Simulation summary

With r2SCAN, we obtain for Hf3Ni7Si4 (No. 12) a shear modulus of 98.0 GPa, a Young's modulus of 252 GPa, a Poisson ratio of 0.29, a density of 9.64 g/cm³, a hydrostatic bulk modulus of 195 GPa and a universal anisotropy index of 0.30.
Calculations on YHf4S8 (No. 166) with r2SCAN yield a shear modulus of 44.0 GPa, a Young's modulus of 108 GPa, a Poisson ratio of 0.22, a density of 6.12 g/cm³, a hydrostatic bulk modulus of 61.7 GPa and a universal anisotropy index of 0.87.
Calculations on 4BS (Pb5O4(SO4)) with r2SCAN yield a shear modulus of 15.8 GPa, a Young's modulus of 40.1 GPa, a Poisson ratio of 0.27, a density of 7.79 g/cm³, a hydrostatic bulk modulus of 27.2 GPa and a universal anisotropy index of 0.65. Experimentally, it has a density of 8.15 g/cm³.
Calculations on Sr2Zn4Ga3Sn (P-4m2) with r2SCAN yield a shear modulus of 32.2 GPa, a Young's modulus of 81.3 GPa, a Poisson ratio of 0.26, a density of 6.01 g/cm³, a hydrostatic bulk modulus of 57.0 GPa and a universal anisotropy index of 0.08.
With r2SCAN, we obtain for Y2Mo3O12 (Pba2) a shear modulus of 31.7 GPa, a Young's modulus of 77.6 GPa, a Poisson ratio of 0.23, a density of 3.86 g/cm³, a hydrostatic bulk modulus of 45.6 GPa and a universal anisotropy index of 0.15. In experiments on Y2Mo3O12 (tetragonal, P-421m), the density is 4.79 g/cm³.
Calculations on AgZn4 (No. 71) with r2SCAN yield a shear modulus of 23.3 GPa, a Young's modulus of 64.5 GPa, a Poisson ratio of 0.39, a density of 8.28 g/cm³, a hydrostatic bulk modulus of 91.6 GPa and a universal anisotropy index of 8.3.
With r2SCAN, we obtain for Ca4Pd2PtAg (No. 166) a shear modulus of 26.3 GPa, a Young's modulus of 68.6 GPa, a Poisson ratio of 0.31, a density of 6.34 g/cm³, a hydrostatic bulk modulus of 59.4 GPa and a universal anisotropy index of 0.01.
Calculations on ZnPdTeO6 (No. 163) with r2SCAN yield a shear modulus of 63.2 GPa, a Young's modulus of 166 GPa, a Poisson ratio of 0.31, a density of 6.54 g/cm³, a hydrostatic bulk modulus of 138 GPa and a universal anisotropy index of 1.3.